Computed values

compound, symmetry, system, functional, result
Ag1 K5 O2 Se1, P4/mmm, -, WC, direction-averaged hole mass m_h (harmonic mean) 1.958 m_e; Hill shear modulus 13.01 GPa; VRH Young's modulus 34.03 GPa; second-order elastic constant C11 55.08 GPa; second-order elastic constant C12 10.22 GPa
Be2 Cu1 Sc1 Te4, I-42m, in the unit cell of Be2CuGaTe4, PBEsol, direction-averaged hole mass m_h (harmonic mean) 0.715 m_e; Hill shear modulus 9.61 GPa; VRH Young's modulus 27.54 GPa; second-order elastic constant C11 81.81 GPa; second-order elastic constant C12 54.07 GPa
tetragonal CaTiO3, -, -1.5% uniaxial deformation along [110], PBEsol, direction-averaged hole mass m_h (harmonic mean) 0.663 m_e; E_strained − E_unstrained 2.334 meV/atom; uniaxial stress (tension positive) -4.565 GPa
Ga2 S1 Se1 Te1, Cc, -, PBEsol, direction-averaged hole mass m_h (harmonic mean) 0.457 m_e; median of the energy distribution of optical transitions 4.692 eV